Calculations on Bi substituting for Se in BeSe (P63mc) (under -3% of biaxial strain in the (0001) plane, 1 in 18) with GGA-PBEsol (remark: doubtful: the moment doesn't fit the electron count, so bands are partly filled on this k-mesh) yield a net spin magnetisation per cell of 0.553 μ_B and a maximum site-projected spin moment of 0.146 μ_B.
With WC, we obtain for a substitutional iron impurity at the tin site (next to 5 S and 1 Se) in orthorhombic Sn₂S₃Se (Ima2, no. 46) (on 1 of 8 sublattice sites) a net spin magnetisation per cell of 2 μ_B and a maximum site-projected spin moment of 1.817 μ_B.
With GGA-PBEsol, we obtain for a substitutional silicon impurity at the nitrogen site in nitratine (sodium nitrate) (12.5% Si doping) a net spin magnetisation per cell of 0.993 μ_B and a maximum site-projected spin moment of 0.199 μ_B.
Calculations on Si substituting for Sb in paraelectric SbSI (Pnma) (1 in 8) with r2SCAN+rVV10 yield a net spin magnetisation per cell of 1 μ_B and a maximum site-projected spin moment of 0.264 μ_B.
Calculations on a substitutional lead impurity at the gallium site (site 3 of 4) in trigonal Ga₄Se₃S (P3m1, no. 156) (6.25% Pb doping) with PBE+D3(BJ) (remark: doubtful: the moment doesn't fit the electron count, so bands are partly filled on this k-mesh) yield a net spin magnetisation per cell of 0.556 μ_B and a maximum site-projected spin moment of 0.070 μ_B.
With GGA-PBEsol, we obtain for In substituting for Ge in Ge3Si3N8 (P-6) (1 in 6) (remark: doubtful: the moment doesn't fit the electron count, so bands are partly filled on this k-mesh) a net spin magnetisation per cell of 0.673 μ_B and a maximum site-projected spin moment of 0.104 μ_B.
With WC, we obtain for F substituting for O (next to 2 Zr) in HfZrO4 (P-4m2) (25% F) (remark: doubtful) a net spin magnetisation per cell of 0.102 μ_B and a maximum site-projected spin moment of 0.051 μ_B.
With r2SCAN+rVV10, we obtain for a substitutional boron impurity at the carbon site (next to 1 Si) in hexagonal PbSi₂C₃ (P6₃mc, no. 186) (on 1 of 18 sublattice sites) (remark: doubtful) a net spin magnetisation per cell of 0.246 μ_B and a maximum site-projected spin moment of 0.036 μ_B.
With rev-vdW-DF2, we obtain for C substituting for B in GaBS2 (P-6m2) (under -1.2% of biaxial strain in the (0001) plane (on the ordered crystal's own axes), 12.5% C) (remark: doubtful: the moment doesn't fit the electron count, so bands are partly filled on this k-mesh) a net spin magnetisation per cell of 0.875 μ_B and a maximum site-projected spin moment of 0.262 μ_B.
Calculations on a substitutional cerium impurity at the scandium site (site 2 of 2) in rhombohedral AlGaSc₂O₆ (R3, no. 146) (on 1 of 8 sublattice sites) with rSCAN yield a net spin magnetisation per cell of 1 μ_B and a maximum site-projected spin moment of 0.937 μ_B.
Calculations on the neutral tungsten vacancy in trigonal CrMoW₂N₄ (P3̄m1, no. 164) (calculated in a cell of 32 atoms) with r2SCAN meta-GGA (remark: doubtful: the cells may be in different spin or electronic states, so their differences needn't come from the stated change) yield a net spin magnetisation per cell of 11.6 μ_B.
Calculations on a substitutional antimony impurity at the silicon site in sinoite (disilicon dinitride oxide) (on 1 of 12 sublattice sites) with PBE+D3(BJ) yield a net spin magnetisation per cell of 1 μ_B and a maximum site-projected spin moment of 0.476 μ_B.